Calculated properties

Formula & Symmetry & Functional & Calculated min. direct gap [eV] \\
\hline
ordered Ga$_{0.25}$Al$_{0.75}$P$_{0.25}$Sb$_{0.75}$ & Cm & GGA-PBEsol & 0.371 \\